Calculated properties

Compound; Case; Theory; Remark; Base-10 logarithm of the forward rate constant in s⁻¹ at 25 °C, with the adsorbed state as the initial state; Base-10 logarithm of the forward rate constant in s⁻¹ at 250 °C, with the adsorbed state as the initial state; Base-10 logarithm of the forward rate constant in s⁻¹ at 600 °C, with the adsorbed state as the initial state
H-terminated Si(111) with one H per top-layer Si atom; etch step (*Si)3SiH + HF(g) + HF(g) → (*Si)3SiF + HF(g) + H2(g) (HF replacing H, with a second HF as the proton's relay), in-plane supercell area: 1.15 nm2; transition-state theory on ωB97M-V//r²SCAN+rVV10 with a CCSD(T) cluster correction; r2SCAN+rVV10 missed its lab check on barriers; -16.4; -4.6; 1.5